Simulation summary

We ran DFT (r2SCAN) on C at the Mo/TaN coincidence phase boundary, (110) plane of Mo against the Ta-terminated (0001) plane of WC-type TaN (most favourable interstitial site, a single solute atom per 1.05 nm², 15:14 in-plane cell ratio, misoriented by 0.4°, TaN strained 1.4%/-0.7%) (remark: not checked against measurements; an idealized interface, with no sites tried inside the TaN) and found that its energy of the segregated solute minus that of the solute on an interstitial site in bulk Mo is -2.22 eV. We ran DFT-PBEsol on solute H at a Σ = 3 (110) twist boundary in BCC Mo (Γ = 1/0.84 atoms/nm²) (remark: the same calculation in r2SCAN missed its lab check) and found that its impurity segregation energy at the preferred site with respect to an interstitial position in bulk Mo (negative = exothermic) is -0.59 eV. When Mo(110)/bcc-Ta(110) (coincidence interface, interfacial solute: H) (most favorable interstitial site, one solute per 0.63 nm² of interface, 9:8 coincidence of surface cells, twist angle 19.5°, in-plane strains of 1.1% and 1.1% in Ta) is calculated with DFT (r2SCAN) (remark: not checked against measurements; an idealized interface, with no sites tried inside the Ta; an atom of the conductor has entered the other material), the energy of the segregated solute minus that of the solute on an interstitial site in bulk Mo is -0.72 eV. When carbon at the coincidence-lattice interface between the (110) face of Mo and the (001) face of TiN (1 solute per 0.84 nm², 12:10 surface unit cell match, twist angle 26.2°, TiN strain -1.9% and -4.1%) is calculated with DFT-PBEsol (remark: not checked against measurements; an idealized interface, with no sites tried inside the TiN), the impurity segregation energy at the preferred site with respect to an interstitial position in bulk Mo (negative = exothermic) is -2.65 eV. When H segregated to the coincidence interface between Mo(110) and N-terminated wurtzite AlN(000-1) (1 solute per 0.84 nm², 6:5 surface unit cell match, twist angle 19.5°, AlN strain 1.4% and -0.6%) is calculated with DFT-PBEsol (remark: not checked against measurements; an idealized interface, with no sites tried inside the AlN), the impurity segregation energy at the preferred site with respect to an interstitial position in bulk Mo (negative = exothermic) is -0.54 eV.